Simulation summary

CH3 adsorbed on Al/Ni-terminated NiAl(110) precovered with 5.3 Al(CH3) per nm², 0.94 nm² cell by rev-vdW-DF2 => q_ads (Bader) -0.72 e, change in work function due to adsorption 0.10 eV, highest adsorbate normal-mode frequency (harmonic approximation) 3019 1/cm
gaseous Ti(OMe)4(OH2), name: aquatetramethoxotitanium by G0W0@ωB97X-D3(BJ)//ωB97X-D3(BJ) (remark: not checked against measurements) => EB of occupied level 7 (numbered from the HOMO, degenerate levels grouped) 14.5 eV, EB of occupied level 8 (numbered from the HOMO, degenerate levels grouped) 14.7 eV, EB of occupied level 9 (numbered from the HOMO, degenerate levels grouped) 15.0 eV, EB of occupied level 10 (numbered from the HOMO, degenerate levels grouped) 15.1 eV, EB of occupied level 11 (numbered from the HOMO, degenerate levels grouped) 15.2 eV, EB of occupied level 12 (numbered from the HOMO, degenerate levels grouped) 15.5 eV